Calculated properties

the reaction SiBr3I* → SiBr2I* + Br* on Si-terminated C54-TiSi2(111) by harmonic transition-state theory on RPBE//rev-vdW-DF2 → log10 of the reverse reaction rate per site in s⁻¹ at unit coverages and 300 °C 1.1, common logarithm of the reaction probability per molecule striking the surface from the gas at 300 °C -12.4
O2(a) → 2 O(a) step on a NbSi2(10-12) slab with Si termination by harmonic transition-state theory on RPBE//rev-vdW-DF2 (remark: the surface itself rearranges; it probably has a faster way to split; no saddle, as the path falls straight to the products) → log10 of the reverse reaction rate per site in s⁻¹ at unit coverages and 300 °C -28.4
*HCN → *CN + *H on t-MoSi2(112) (tetragonal phase, Si-terminated) by harmonic transition-state theory on rev-vdW-DF2 (remark: this method missed its lab check on barriers) → log10 of the reverse reaction rate per site in s⁻¹ at unit coverages and 300 °C 2.3, common logarithm of the reaction probability per molecule striking the surface from the gas at 300 °C -0.5
the reaction MoO2(NH3)Cl* → MoO2(HCl)(NH2)* on Mo/N-terminated β-Mo2N(001) by harmonic transition-state theory on RPBE//rev-vdW-DF2 (remark: a bond is so stretched that an adsorbate may be little more than its pieces; only an estimate, as no saddle converged) → log10 of the reverse rate constant in s⁻¹ at 300 °C 11.9
formation of Hhfac* and CH3O* from hfac* and CH3OH* on Ru(0001), Hhfac: hexafluoroacetylacetone (enol), hfac: hexafluoroacetylacetonate by harmonic transition-state theory on rev-vdW-DF2 (remark: this method missed its lab check on barriers) → log10 of the reverse reaction rate per site in s⁻¹ at unit coverages and 300 °C 10.9
surface step Mo(CH3)Cl3* + H* → MoCl3* + CH4* on the (110) face of molybdenum by harmonic transition-state theory on r²SCAN+rVV10//rev-vdW-DF2 (remark: the same calculation in rev-vdW-DF2 missed its lab check on barriers; probably too high; only an estimate, as no saddle converged; further bonds break past the saddle) → log10 of the reverse reaction rate per site in s⁻¹ at unit coverages and 300 °C 11.1
reaction AlH(acac)* → Al(acac)* + H* on Ni(111), acac: acetylacetonate by harmonic transition-state theory on r²SCAN+rVV10//rev-vdW-DF2 (remark: the same calculation in rev-vdW-DF2 missed its lab check on barriers) → log10 of the reverse reaction rate per site in s⁻¹ at unit coverages and 300 °C 12.1
NH3(a) + F(a) → NH2(a) + HF(a) on Al3Ti(110) (Al-terminated) by harmonic transition-state theory on optB88-vdW//rev-vdW-DF2 (remark: the same calculation in rev-vdW-DF2 missed its lab check on barriers) → log10 of the reverse reaction rate per site in s⁻¹ at unit coverages and 300 °C 7.9
BH* dissociation to B* and H* on the Rh(211) surface by harmonic transition-state theory on r²SCAN+rVV10//rev-vdW-DF2 (remark: the same calculation in rev-vdW-DF2 missed its lab check on barriers; no saddle was found on the path; the slab's lower magnetic state isn't used) → log10 of the reverse reaction rate per site in s⁻¹ at unit coverages and 300 °C 10.2
the reaction H2O* + I* → HI* + OH* on Al-terminated γ-TiAl(110) by harmonic transition-state theory on optB88-vdW//rev-vdW-DF2 (remark: the same calculation in rev-vdW-DF2 missed its lab check on barriers) → log10 of the reverse reaction rate per site in s⁻¹ at unit coverages and 300 °C 10.8
decomposition of adsorbed SiClN(C(CH3)(NCH(CH3)2))(CH(CH3)2) to adsorbed SiN(C(CH3)(NCH(CH3)2))(CH(CH3)2) and an adsorbed chlorine atom on the Ni termination of δ-Ni2Si(100) (indexed with b < a < c) by harmonic transition-state theory on r²SCAN+rVV10//rev-vdW-DF2 (remark: the same calculation in rev-vdW-DF2 missed its lab check on barriers; the surface itself rearranges) → log10 of the reverse reaction rate per site in s⁻¹ at unit coverages and 300 °C 9.3
Si-terminated CoSi2(111): SiCl3OC(CH3)(CHC(CH3)(O))* -> SiCl2OC(CH3)(CHC(CH3)(O))* + Cl* by harmonic transition-state theory on rev-vdW-DF2 (remark: this method missed its lab check on barriers) → log10 of the reverse reaction rate per site in s⁻¹ at unit coverages and 300 °C -3.8, common logarithm of the reaction probability per molecule striking the surface from the gas at 300 °C -5.3
the reaction IrH(CO)4* → Ir(CO)4* + H* on Ir(111) by harmonic transition-state theory on optB88-vdW//rev-vdW-DF2 (remark: the same calculation in rev-vdW-DF2 missed its lab check on barriers; a ligand is bound by another atom than usual; it probably has a faster way to split; only an estimate, as no saddle converged; a reactant or product has no intact minimum) → log10 of the reverse reaction rate per site in s⁻¹ at unit coverages and 300 °C 8.6
surface dissociation step AlFI* + * → AlF* + I* on Al/Co-terminated CoAl(110) by harmonic transition-state theory on RPBE//rev-vdW-DF2 → log10 of the reverse reaction rate per site in s⁻¹ at unit coverages and 300 °C 9.5
elementary step Al(N(CH3)2)3* + TaCl5* → Al(N(CH3)2)3Cl* + TaCl4* over Al3Ta(110) with Al termination by harmonic transition-state theory on rev-vdW-DF2 (remark: this method missed its lab check on barriers; the program warned about an electronic state) → log10 of the reverse reaction rate per site in s⁻¹ at unit coverages and 300 °C -2.5
*Al(CH3)Br → *Al(CH3) + *Br over W(110) by harmonic transition-state theory on optB88-vdW//rev-vdW-DF2 (remark: the same calculation in rev-vdW-DF2 missed its lab check on barriers) → log10 of the reverse reaction rate per site in s⁻¹ at unit coverages and 300 °C 9.2
elementary step SiH2I* + * → SiH2* + I* on TaSi2(10-12) with Si termination by harmonic transition-state theory on rev-vdW-DF2 (remark: this method missed its lab check on barriers; the surface itself rearranges) → log10 of the reverse reaction rate per site in s⁻¹ at unit coverages and 300 °C 4.7
the reaction Si3H8* → SiH3SiHSiH3* + H* on Si-terminated IrSi(011) (axes b < a < c) by harmonic transition-state theory on r²SCAN+rVV10//rev-vdW-DF2 (remark: the same calculation in rev-vdW-DF2 missed its lab check on barriers; an adsorbate has partly split; it probably has a faster way to split; no saddle was found on the path) → log10 of the reverse reaction rate per site in s⁻¹ at unit coverages and 300 °C -7.0
surface reaction WBr5* + SiCl3* ⟶ WBr4* + SiBrCl3* on the Si-terminated tetragonal WSi2(112) slab by harmonic transition-state theory on r²SCAN+rVV10//rev-vdW-DF2 (remark: the same calculation in rev-vdW-DF2 missed its lab check on barriers; the surface itself rearranges; further bonds break past the saddle) → log10 of the reverse reaction rate per site in s⁻¹ at unit coverages and 300 °C 10.9
surface reaction AlCl2* + CuI* ⟶ AlCl2I* + Cu* on the Al-terminated (001) slab of θ-phase CuAl2 by harmonic transition-state theory on r²SCAN+rVV10//rev-vdW-DF2 (remark: the same calculation in rev-vdW-DF2 missed its lab check on barriers; the surface itself rearranges; the saddle is only one stage's, and another may be higher; DFT didn't follow the whole path) → log10 of the reverse reaction rate per site in s⁻¹ at unit coverages and 300 °C 7.8
I loss from SiI3N(C(CH3)(NCH(CH3)2))(CH(CH3)2)* to give SiI2N(C(CH3)(NCH(CH3)2))(CH(CH3)2)* + I* on CoSi(100) (Co/Si-terminated) by harmonic transition-state theory on r²SCAN+rVV10//rev-vdW-DF2 (remark: the same calculation in rev-vdW-DF2 missed its lab check on barriers; only an estimate, as no saddle converged; the slab's lower magnetic state isn't used) → log10 of the reverse reaction rate per site in s⁻¹ at unit coverages and 300 °C 3.4, common logarithm of the reaction probability per molecule striking the surface from the gas at 300 °C 0.0
cyclo[C(CH2CH3)(SiCl2)CHCHCHCH]* + * → cyclo[C(CH2CH3)(SiCl)CHCHCHCH]* + Cl* on NiSi(111) (Ni/Si-terminated) by harmonic transition-state theory on RPBE//rev-vdW-DF2 (remark: the surface itself rearranges; the saddle has no imaginary mode on a rigid slab; the barrier may be too low, as DFT didn't follow the whole path) → log10 of the reverse reaction rate per site in s⁻¹ at unit coverages and 300 °C 5.8